DFT-PBEsol predicts that NiRu3Al4 in Im-3m has a lattice constant a of 5.901 angstrom.

DFT-PBEsol predicts that Cd substituting for Ag in tetragonal Ag₄Na₄SeSTe₂ in I4mm, no. 107 (1 in 8) has a lattice constant a of 6.129 angstrom, a lattice constant c of 14.74 angstrom, a ⟨d⟩ from the doped site to its 10 NNs of 3.027 angstrom and a per-atom volume change ΔV/V_0 of 2.336 %.

DFT-HSE06 gives rhombohedral Sn₂GeSi(112̄0) in R3m, no. 160 (8.6 Å film, hydrogen-capped) an ionisation energy of 4.9 eV.

HSE06@PBE gives tetragonal NbNO(110) in I4₁md, no. 109 (8.4 Å film) an ionisation energy of 7.0 eV.

DFT-PBEsol gives cubic SnCdRh₂ in Fm3̄m, no. 225 a lattice constant a of 6.364 angstrom.

DFT-r2SCAN predicts that tetragonal HfTiSrBaO₆ in I4̄, no. 82 (remark: doubtful) has an electron effective mass m* of 0.74 mₑ.

DFT-PBEsol predicts that a neutral Mn vacancy in cubic MnSe₂ in Pa3̄, no. 205 (24-atom cell) has a mean radial displacement of the defect's first coordination shell (positive outward) of 0.065 angstrom and a maximum host-atom displacement of 0.069 angstrom.

PBE+D3(BJ) predicts that a sheet of VSn2S6 in C2/m (1 layer) has an energy of cleavage of 0.4 J/m2.

DFT (LDA) gives a neutral Hf-on-Zr antisite in HfZrO4 in P-4m2 (48-atom cell, from the pure elements) (remark: doubtful: it includes the strain energy of another functional's geometry) a formation energy E_f of 0.0 eV.

DFT-PBEsol gives a (100) film of FeCo2Ni2 (about 11 Å thick (on the ordered crystal's own axes)) a lattice constant a of 2.460 angstrom, a b-axis lattice constant of 6.053 angstrom, a mean distance to the closest neighbouring atom of 2.398 angstrom and an out-of-plane distance between the outermost atoms of 9.664 angstrom.

r2SCAN+D3(BJ) predicts that a sheet of rhombohedral Bi2Se3 in R-3m (1 layer) has an electron effective mass m* of 0.13 mₑ.

DFT-PBE predicts that Sb substituting for Te (next to 2 Y) in Ba2YInTe5 in P21 (1 in 20) has a net spin magnetic moment per cell of 1 μB and a highest spin moment of any atom of 0.305 μB.